Relaxed structures from a DFT study of these cases:
- the reaction Pd(OH)* + Cl* + H2O(g) → Pd(OH)2* + HCl(g) at a top Pd atom (originally bonded to 4 Cl) on α-PdCl2(110)
- the reaction Pd(OH)2* → Pd vacancy + Pd(OH)2(g) at a top Pd atom (originally bonded to 4 Cl) on α-PdCl2(110)
- the reaction Pd* + 2 Cl* → Pd vacancy + PdCl2(g) at a top Pd atom (originally bonded to 4 Cl) on α-PdCl2(110)
- the reaction Pd* + 2 Cl* + 2 H2O(g) → Pd vacancy + Pd(OH)2(g) + 2 HCl(g) at a top Pd atom (originally bonded to 4 Cl) on α-PdCl2(110)
- the vacancy left by removing a top Pd atom (originally bonded to 4 Cl) and 2 Cl on α-PdCl2(110)
- the etch reaction PdCl2(s) + 2 H2O(g) → Pd(OH)2(g) + 2 HCl(g) of bulk PdCl2 (Pnnm)
- a top Pd atom (originally bonded to 4 Cl) carrying 1 OH (the surface has 1 Cl fewer) on α-PdCl2(110)
- a top Pd atom (originally bonded to 4 Cl) carrying 2 OH (the surface has 2 Cl fewer) on α-PdCl2(110)

They can include metastable forms and reference structures, such as a clean host or a free molecule. Learned potentials proposed many of the starting structures, and made any amorphous part.

A slab (46 Cl, 2 H, 2 O and 24 Pd atoms), relaxed in r2SCAN+rVV10 with the first 20 atoms held:
74
Lattice="13.2985 0 0 6.4494 11.6299 0 0 0 30" pbc="T T F"
Cl 9.604 1.729 6
Cl 7.892 4.637 6
Cl 6.179 7.544 6
Cl 17.766 10.452 6
Cl 6.134 1.641 6.928
Cl 4.422 4.548 6.93
Cl 16.008 7.456 6.928
Cl 14.296 10.364 6.93
Pd 11.44 0.853 7.105
Pd 3.921 2.296 7.088
Pd 9.727 3.76 7.105
Pd 15.507 5.203 7.088
Pd 8.015 6.668 7.105
Pd 13.795 8.111 7.088
Pd 6.303 9.575 7.104
Pd 12.083 11.018 7.088
Cl 3.413 0.039 7.16
Cl 1.701 2.946 7.162
Cl 13.287 5.854 7.16
Cl 11.575 8.761 7.162
Cl 0.019 0.001 8.145
Cl 11.604 2.906 8.148
Cl 9.888 5.814 8.151
Cl 8.175 8.718 8.153
Cl 8.539 1.11 9.519
Cl 6.835 4.013 9.536
Cl 5.117 6.918 9.543
Cl 16.714 9.821 9.512
Cl 5.119 1.056 10.439
Cl 15.002 6.855 10.439
Cl 13.298 9.777 10.49
Pd 10.421 0.251 10.557
Pd 2.899 1.69 10.603
Pd 8.711 3.161 10.584
Cl 3.406 3.952 10.631
Pd 14.481 4.607 10.603
Cl 12.269 5.266 10.61
Pd 6.999 6.068 10.592
Pd 12.788 7.52 10.566
Pd 5.288 8.975 10.584
Pd 11.077 10.426 10.565
Cl 8.854 11.065 10.611
Cl 13.976 2.346 10.718
Cl 10.574 8.174 10.682
Cl 10.607 2.301 11.617
Cl 8.88 5.215 11.637
Cl 7.16 8.123 11.645
Cl 18.758 11.053 11.609
Cl 7.553 0.529 13.027
Cl 15.73 9.245 13.016
Cl 5.836 3.436 13.053
Cl 4.124 6.324 13.065
H 2.718 3.547 13.172
H 12.778 1.64 13.353
Cl 4.114 0.549 13.933
Pd 1.903 1.269 13.947
Pd 13.63 3.94 13.947
Cl 14.07 6.223 13.933
O 2.251 3.272 13.976
Pd 11.857 6.916 14.001
Cl 12.314 9.198 13.994
Pd 10.097 9.906 14.002
Pd 15.903 11.312 14.038
O 13.294 1.944 14.114
Pd 7.739 2.588 14.061
Cl 11.414 4.64 14.104
Pd 6.029 5.498 14.08
Pd 17.613 8.404 14.062
Cl 7.891 10.622 14.106
Cl 9.643 7.626 14.169
Cl 9.612 1.725 15.11
Cl 7.889 4.627 15.147
Cl 17.775 10.466 15.098
Cl 6.162 7.541 15.157

A slab (46 Cl, 2 H, 2 O and 24 Pd atoms), relaxed in r2SCAN+rVV10 with the first 20 atoms held:
74
Lattice="13.2985 0 0 6.4494 11.6299 0 0 0 30" pbc="T T F"
Cl 9.604 1.729 6
Cl 7.892 4.637 6
Cl 6.179 7.544 6
Cl 17.766 10.452 6
Cl 6.134 1.641 6.928
Cl 4.422 4.548 6.93
Cl 16.008 7.456 6.928
Cl 14.296 10.364 6.93
Pd 11.44 0.853 7.105
Pd 3.921 2.296 7.088
Pd 9.727 3.76 7.105
Pd 15.507 5.203 7.088
Pd 8.015 6.668 7.105
Pd 13.795 8.111 7.088
Pd 6.303 9.575 7.104
Pd 12.083 11.018 7.088
Cl 3.413 0.039 7.16
Cl 1.701 2.946 7.162
Cl 13.287 5.854 7.16
Cl 11.575 8.761 7.162
Cl 11.612 2.912 8.137
Cl 8.178 8.721 8.149
Cl 9.885 5.811 8.157
Cl 6.461 11.626 8.157
Cl 8.553 1.11 9.473
Cl 6.807 4.002 9.539
Cl 5.128 6.925 9.516
Cl 16.684 9.81 9.54
Cl 5.13 1.054 10.475
Cl 3.411 3.961 10.478
Cl 15.003 6.861 10.478
Cl 13.293 9.773 10.48
Pd 10.412 0.248 10.552
Pd 2.913 1.703 10.588
Pd 8.702 3.155 10.55
Pd 14.493 4.609 10.601
Pd 6.988 6.062 10.584
Pd 12.786 7.52 10.589
Pd 5.275 8.97 10.584
Pd 11.076 10.428 10.576
Cl 13.988 2.347 10.683
Cl 12.271 5.263 10.682
Cl 10.57 8.173 10.669
Cl 8.858 11.078 10.665
Cl 10.626 2.331 11.564
Cl 8.865 5.186 11.641
Cl 7.164 8.124 11.616
Cl 18.717 11.036 11.642
Cl 7.587 0.54 12.959
Cl 4.139 6.342 13.011
Cl 5.801 3.395 13.076
Cl 15.667 9.224 13.077
H 12.785 1.741 13.257
H 11.148 4.501 13.276
Cl 4.007 0.397 14.026
Pd 1.835 1.197 13.991
Pd 7.74 2.583 14.032
Cl 2.469 3.409 14.013
Pd 13.563 4.06 13.971
Cl 14.063 6.304 14.021
Pd 11.82 6.823 13.996
Cl 12.174 9.109 14.028
Pd 9.958 9.769 14.023
Pd 15.896 11.314 14.034
O 13.257 2.021 14.054
O 11.631 4.783 14.066
Pd 6.004 5.475 14.068
Cl 9.559 7.463 14.107
Pd 17.584 8.393 14.069
Cl 7.748 10.538 14.104
Cl 9.675 1.77 15.01
Cl 6.156 7.529 15.122
Cl 7.84 4.591 15.17
Cl 17.701 10.427 15.171

A slab (46 Cl, 2 H, 2 O and 24 Pd atoms), relaxed in r2SCAN+rVV10 with the first 20 atoms held:
74
Lattice="13.2985 0 0 6.4494 11.6299 0 0 0 30" pbc="T T F"
Cl 9.604 1.729 6
Cl 7.892 4.637 6
Cl 6.179 7.544 6
Cl 17.766 10.452 6
Cl 6.134 1.641 6.928
Cl 4.422 4.548 6.93
Cl 16.008 7.456 6.928
Cl 14.296 10.364 6.93
Pd 11.44 0.853 7.105
Pd 3.921 2.296 7.088
Pd 9.727 3.76 7.105
Pd 15.507 5.203 7.088
Pd 8.015 6.668 7.105
Pd 13.795 8.111 7.088
Pd 6.303 9.575 7.104
Pd 12.083 11.018 7.088
Cl 3.413 0.039 7.16
Cl 1.701 2.946 7.162
Cl 13.287 5.854 7.16
Cl 11.575 8.761 7.162
Cl 11.603 2.906 8.149
Cl 9.883 5.81 8.159
Cl 8.176 8.72 8.153
Cl 6.459 11.624 8.159
Cl 8.555 1.11 9.505
Cl 6.826 4.004 9.54
Cl 5.133 6.926 9.519
Cl 16.696 9.823 9.54
Cl 3.418 3.957 10.45
Cl 15.004 6.867 10.449
Cl 5.129 1.047 10.483
Cl 13.288 9.774 10.486
Pd 10.417 0.254 10.582
Pd 2.91 1.702 10.569
Pd 8.71 3.153 10.582
Pd 14.497 4.609 10.556
Pd 6.994 6.06 10.591
Pd 12.784 7.516 10.569
Pd 5.278 8.974 10.592
Pd 11.069 10.423 10.582
Cl 13.993 2.354 10.658
Cl 12.28 5.262 10.656
Cl 10.566 8.167 10.688
Cl 8.853 11.076 10.687
Cl 10.598 2.312 11.629
Cl 7.156 8.117 11.636
Cl 8.858 5.19 11.661
Cl 18.72 11.026 11.661
Cl 7.522 0.502 12.991
Cl 4.1 6.317 13.003
Cl 5.769 3.372 13.061
Cl 15.632 9.206 13.061
O 13.165 1.947 13.812
O 11.525 4.733 13.812
Pd 13.455 3.994 13.901
Pd 1.75 1.14 13.967
Pd 7.684 2.549 14.046
Cl 2.365 3.359 13.957
Cl 13.97 6.232 13.958
Pd 11.732 6.772 13.968
Pd 15.84 11.28 14.046
Cl 3.928 0.365 14.065
Pd 5.963 5.45 14.058
Cl 9.487 7.429 14.146
Pd 17.544 8.367 14.058
Cl 12.11 9.053 14.066
Pd 9.896 9.73 14.062
Cl 7.685 10.487 14.146
H 12.608 1.638 14.54
H 10.983 4.396 14.538
Cl 9.585 1.716 15.103
Cl 6.101 7.495 15.131
Cl 7.788 4.558 15.187
Cl 17.647 10.396 15.187

A molecule (2 H, 2 O and 1 Pd atoms, net moment 2 μB), relaxed in r2SCAN+rVV10:
5
pbc="F F F"
Pd -0.052 -0.092 -0.21
O -0.008 1.585 -1.103
H 0.197 2.333 -0.53
O -0.153 -1.872 0.448
H 0.016 -1.954 1.395

A molecule (2 H, 2 O and 1 Pd atoms), relaxed in r2SCAN+rVV10:
5
pbc="F F F"
Pd 0.9 0.157 -0.393
O -0.236 -1.226 -0.961
H -0.302 -1.87 -0.243
O 0.188 1.217 0.983
H -0.55 1.722 0.615

A molecule (2 H, 2 O and 1 Pd atoms), relaxed in r2SCAN+rVV10:
5
pbc="F F F"
Pd 0.222 -0.112 -0.111
O -0.386 -1.863 0.251
H -1.145 -1.918 0.844
O 0.953 1.572 -0.554
H 0.357 2.321 -0.431
